{"formula": "Al1 B3 N3 Sb1", "sg": "No. 6", "xc": "PET-MAD-S 1.6 (machine-learned potential)", "G_H [GPa]": 31.37, "E_Hill [GPa]": 80.47, "polycrystalline Poisson's ratio ν (Hill average)": 0.282, "longitudinal wave velocity of the polycrystalline aggregate [km s⁻¹]": 5.154, "v_t (polycrystal) [km s⁻¹]": 2.837, "θ_D^el [K]": 412.5}
{"formula": "Ag2 Ca1 S4 Si1", "sg": "No. 31", "xc": "PET-OMAD-S (machine-learned potential)", "G_H [GPa]": 9.87, "E_Hill [GPa]": 27.74, "polycrystalline Poisson's ratio ν (Hill average)": 0.405, "longitudinal wave velocity of the polycrystalline aggregate [km s⁻¹]": 4.017, "v_t (polycrystal) [km s⁻¹]": 1.605, "θ_D^el [K]": 192.2}
{"formula": "Ge1 Pb1 Si3", "sg": "No. 12", "xc": "MACE-MPA-0 (machine-learned potential)", "G_H [GPa]": 24.36, "E_Hill [GPa]": 64.49, "polycrystalline Poisson's ratio ν (Hill average)": 0.324, "longitudinal wave velocity of the polycrystalline aggregate [km s⁻¹]": 4.346, "v_t (polycrystal) [km s⁻¹]": 2.219, "θ_D^el [K]": 255.1}
{"formula": "Sc5SeO4", "sg": "R-3m", "xc": "MACE-MPA-0 (machine-learned potential)", "G_H [GPa]": 90.22, "E_Hill [GPa]": 229.7, "c11 [GPa]": 311.7, "c12 [GPa]": 117.3, "c13 [GPa]": 106.0, "c33 [GPa]": 248.1}
{"formula": "Ge1 Hf1 O4", "sg": "No. 65", "xc": "r²SCAN", "G_H [GPa]": 125.7, "E_Hill [GPa]": 321.5, "polycrystalline Poisson's ratio ν (Hill average)": 0.278, "longitudinal wave velocity of the polycrystalline aggregate [km s⁻¹]": 7.153, "v_t (polycrystal) [km s⁻¹]": 3.964}
{"formula": "intermetallic AgCu5", "sg": "No. 189", "xc": "EAM (force field)", "G_H [GPa]": 19.14, "E_Hill [GPa]": 54.41, "c11 [GPa]": 129.7, "c12 [GPa]": 109.1, "c13 [GPa]": 86.47, "c33 [GPa]": 235.3}
{"formula": "potassium mercury fluoride (KHg2F5)", "sg": "No. 71", "xc": "PET-MAD-S 1.6 (machine-learned potential)", "G_H [GPa]": 12.74, "E_Hill [GPa]": 35.38, "polycrystalline Poisson's ratio ν (Hill average)": 0.388, "longitudinal wave velocity of the polycrystalline aggregate [km s⁻¹]": 3.118, "v_t (polycrystal) [km s⁻¹]": 1.334, "θ_D^el [K]": 179.9}
{"formula": "intermetallic Ru6PtNi2", "sg": "No. 164", "xc": "PET-OMat-S (machine-learned potential)", "G_H [GPa]": 129.9, "E_Hill [GPa]": 332.5, "c11 [GPa]": 472.6, "c12 [GPa]": 178.7, "c13 [GPa]": 126.7, "c33 [GPa]": 463.2}
{"formula": "Al2 C2 N1 Zr5", "sg": "No. 166", "xc": "PET-OMat-S (machine-learned potential)", "G_H [GPa]": 92.16, "E_Hill [GPa]": 225.0, "c11 [GPa]": 262.8, "c12 [GPa]": 80.30, "c13 [GPa]": 70.87, "c33 [GPa]": 239.9}
{"formula": "indium scandium oxide (InScO3)", "sg": "No. 160", "xc": "SevenNet-l3i5+D3(BJ) (machine-learned potential)", "G_H [GPa]": 55.02, "E_Hill [GPa]": 147.2, "c11 [GPa]": 239.9, "c12 [GPa]": 153.5, "c13 [GPa]": 81.79, "c33 [GPa]": 250.7}
{"formula": "B2 P1 Sb1", "sg": "No. 122", "case": "in the B2PAs lattice", "xc": "PBEsol", "G_H [GPa]": 137.1, "E_Hill [GPa]": 341.7, "c11 [GPa]": 357.4, "c12 [GPa]": 157.6, "c13 [GPa]": 158.6}
{"formula": "cesium potassium thallium chloride (CsK2TlCl4)", "sg": "No. 10", "xc": "PET-OMat-S (machine-learned potential)", "G_H [GPa]": 7.85, "E_Hill [GPa]": 20.08, "polycrystalline Poisson's ratio ν (Hill average)": 0.279, "longitudinal wave velocity of the polycrystalline aggregate [km s⁻¹]": 2.816, "v_t (polycrystal) [km s⁻¹]": 1.561, "θ_D^el [K]": 156.9}